First-principles data

compound  symmetry  case  functional  remark  result
α-quartz SiO2  P3221  S on O's site next to interstitial H, net spin 1 μB at charge +2 and 0 μB at charge +1, in a metastable form at charge +1  HISS  the same atoms are lower as another defect; the pair isn't bound at some charges; such barriers missed their lab check, and real ones can be far lower  classical capture barrier from the configuration-coordinate curves (hole capture at charge +1) 0.02 eV; Marcus capture barrier (hole capture at charge +1) 0.02 eV
ordered Hf0.5Zr0.5O2  Pc, monoclinic  Rh-for-Hf substitution (Rh_Hf), M_tot = 2 μ_B at q = +1, M_tot = 1 μ_B at q = 0  HSE06  the host also self-traps holes; such energies were too low in their lab check  vertical emission energy if radiative (hole capture at charge 0) 0.19 eV; vertical photoionization energy (hole release from charge +1) 2.10 eV
bare (0001) β-Si3N4  -  surface N atom (bonded to 2 Si, and to Si of the adsorbate; 0.2 Å below the adsorbate-free surface's top heavy atom; one of 2 alike) beside reacted trisilylamine (split into H6NSi3 (on N and Si) and 3 × H (on Si)), at a coverage of 0.67/nm²  HSE06 ΔSCF on r2SCAN+rVV10 geometries  its lab check passed, but had no case like this; the surface is metastable, as it has a lower form; other products may be lower  core-level N 1s binding energy (from the vacuum level of the adsorbate-free surface, calibrated to one measured line) 403.96 eV; core-level N 1s binding-energy shift (relative to the substrate's own line) 1.30 eV
RuAl  Pm-3m, cubic  vacancy-assisted Nb migration, substitutional on the Al site, paired with an Al vacancy, chemical potentials limited by the elemental phases or spontaneous vacancy formation, competing compounds neglected  r²SCAN  this method missed its lab check; the vacancy wasn't relaxed in its final electronic state; diffusion in real samples may be far faster  activation energy of diffusion with equilibrium vacancies (Ru-rich) 6.25 eV; activation energy of diffusion with equilibrium vacancies (Al-rich) 7.68 eV